DFT results

Si3AsP2 in C2/m, monoclinic
functional: DFT-HSE06
computed smallest direct gap: 2.28 eV
computed E_g^SOC: 2.15 eV
D_calc: 2.53 g/cm^3
E_compound − E_competing phases: 7 meV atom⁻¹

beryllium aluminate (BeAl2O4) in Pmma, orthorhombic
functional: DFT-HSE06
computed smallest direct gap: 6.72 eV
measured: BeAl2O4 (chrysoberyl, Pnma): band gap = 9.0 eV (single crystal)

Pb2HfO6 (lead hafnium oxide) in P21/c, monoclinic
functional: DFT-HSE06
computed smallest direct gap: 1.97 eV

CaSc2Te4 (calcium scandium telluride) in Pnma, orthorhombic
functional: DFT-HSE06
computed smallest direct gap: 1.11 eV

BNGS (Ba3Ga3NbSi2O14) in P321, trigonal
functional: DFT-HSE06
computed smallest direct gap: 5.31 eV

Mg2Sn3Se8 (magnesium tin selenide) in P213, cubic
functional: DFT-HSE06
computed smallest direct gap: 1.54 eV

BeHgSi2As4 in I-4, tetragonal
functional: DFT-HSE06
computed smallest direct gap: 1.87 eV
D_calc: 5.51 g/cm^3

Ag2Au4In3Ga3O12 in C2/m, monoclinic
functional: DFT-HSE06
computed smallest direct gap: 1.35 eV
computed E_g^SOC: 1.25 eV
D_calc: 9.04 g/cm^3
E_compound − E_competing phases: 54 meV atom⁻¹

calcium tellurate (CaTeO4) in Pbcn, orthorhombic
functional: DFT-r2SCAN
computed smallest direct gap: 3.22 eV

CaBePH in P3m1, trigonal
functional: DFT-HSE06
computed smallest direct gap: 3.06 eV
D_calc: 2.49 g/cm^3
E_compound − E_competing phases: -92 meV atom⁻¹

BeAl2Si2C4 in P63/mmc, hexagonal
functional: DFT-HSE06
computed smallest direct gap: 2.50 eV
D_calc: 3.05 g/cm^3
E_compound − E_competing phases: 102 meV atom⁻¹

Sr3La(BO3)3 in R-3, rhombohedral
functional: DFT-HSE06
computed smallest direct gap: 5.56 eV
D_calc: 4.29 g/cm^3
E_compound − E_competing phases: 31 meV atom⁻¹